When tetragonal K$_2$NaPO$_4$ (space group I$\bar{4}$) is calculated with r²SCAN, the mean electron effective mass is 0.50 electron masses.
When BaIn2TeSe3 (space group C2) is calculated with r²SCAN, the mean electron effective mass is 0.34 electron masses.
When tetragonal KCaAs (space group P4/nmm) is calculated with r²SCAN, the mean electron effective mass is 0.27 electron masses.
When monoclinic Sb$_2$Te$_2$Se (space group P2$_1$/m) is calculated with HSE06, the mean electron effective mass is 0.18 electron masses.
When monoclinic CuAl$_2$Se$_3$Br (space group Cm) is calculated with PBEsol, the mean electron effective mass is 0.18 electron masses.
We ran PBEsol on orthorhombic HgZn$_2$SeTe$_2$ (space group Imm2) (remark: doubtful: the gap is so narrow that the bands may be inverted) and found that its mean electron effective mass is 0.03 electron masses.
When rhombohedral ordered Cd$_{0.4}$Hg$_{0.4}$Zn$_{0.2}$Te (space group R3m) is calculated with r²SCAN (remark: doubtful: the gap is so narrow that the bands may be inverted), the mean electron effective mass is 0.03 electron masses.
We ran r²SCAN on monoclinic ordered Zn$_{0.75}$Cd$_{0.25}$S$_{0.25}$Te$_{0.75}$ (space group Cm) and found that its mean electron effective mass is 0.12 electron masses.
We ran HSE06+D3(BJ) on monoclinic Bi$_7$SbSe$_{12}$ (space group Pm) and found that its mean electron effective mass is 0.37 electron masses.
When rhombohedral AuTaO$_3$ (space group R$\bar{3}$c) is calculated with PBEsol, the mean electron effective mass is 0.48 electron masses.
When trigonal CaSnSeO$_6$ (space group P312) is calculated with PBEsol, the mean electron effective mass is 0.46 electron masses.
When cubic RbKS (space group F$\bar{4}$3m) is calculated with r²SCAN, the mean electron effective mass is 0.37 electron masses.